At the GGA-PBEsol level, ZrPtSi (P63mc) shows a frequency of the lowest Γ-point optical mode (negative values denote imaginary frequencies) of 97.09 1/cm.
At the GGA-PBEsol level, intermetallic Ti₆CrGa₅ (Immm, #71) shows a frequency of the lowest Γ-point optical mode (negative values denote imaginary frequencies) of 109.9 1/cm.
At the GGA-PBEsol level, intermetallic CoAg₂Cu₃ (P3̄m1, #164) shows a frequency of the lowest Γ-point optical mode (negative values denote imaginary frequencies) of 48.65 1/cm.
At the GGA-PBEsol level, lithium thallium manganese bromide (Li₂TlMnBr₆) (P1̄, #2) shows a frequency of the lowest Γ-point optical mode (negative values denote imaginary frequencies) of 31.94 1/cm.
At the r2SCAN meta-GGA level, Co2Ag3Cu (P3m1) shows a frequency of the lowest Γ-point optical mode (negative values denote imaginary frequencies) of 36.63 1/cm.
According to GGA-PBEsol, intermetallic Ca₃In₃Sn₂ (Cmcm, #63) has a frequency of the lowest Γ-point optical mode (negative values denote imaginary frequencies) of 29.03 1/cm.
At the GGA-PBEsol level, zirconium nickel boride (ZrNi₅B₂) (Immm, #71) shows a frequency of the lowest Γ-point optical mode (negative values denote imaginary frequencies) of 131.5 1/cm.
At the GGA-PBEsol level, intermetallic Fe₅CoNi₄ (P4/mmm, #123) shows a frequency of the lowest Γ-point optical mode (negative values denote imaginary frequencies) of 71.95 1/cm.
At the MACE-MPA-0 (machine-learned potential) level, intermetallic Sc₄ZrNi₅ (P4/mmm, #123) shows a frequency of the lowest Γ-point optical mode (negative values denote imaginary frequencies) of 49.63 1/cm.
At the SevenNet-0 (machine-learned potential) level, RuCoGaGe (F-43m) shows a frequency of the lowest Γ-point optical mode (negative values denote imaginary frequencies) of -33.81 1/cm.
At the GGA-PBEsol level, ScZnIn (P63mc) shows a frequency of the lowest Γ-point optical mode (negative values denote imaginary frequencies) of 91.73 1/cm.
At the PET-MAD-S 1.6 (machine-learned potential) level, scandium bismuth telluride (Sc₅Bi₄Te) (I4/m, #87) shows a frequency of the lowest Γ-point optical mode (negative values denote imaginary frequencies) of 38.90 1/cm.
According to PET-OMAD-S (machine-learned potential), tantalum niobium nitride (TaNbN) (P2₁/m, #11) has a frequency of the lowest Γ-point optical mode (negative values denote imaginary frequencies) of 94.98 1/cm.
At the rVV10 level, manganese niobium sulfide (MnNb₂S₆) (C2/m, #12) (remark: not the ground state) shows a frequency of the lowest Γ-point optical mode (negative values denote imaginary frequencies) of 77.46 1/cm.
At the PET-OMat-S (machine-learned potential) level, TaNb6Mo2 (C2/m) shows a frequency of the lowest Γ-point optical mode (negative values denote imaginary frequencies) of 60.21 1/cm.
At the PET-MAD-S 1.6 (machine-learned potential) level, intermetallic MgZr₂Mo (P4/mmm, #123) shows a frequency of the lowest Γ-point optical mode (negative values denote imaginary frequencies) of 94.52 1/cm.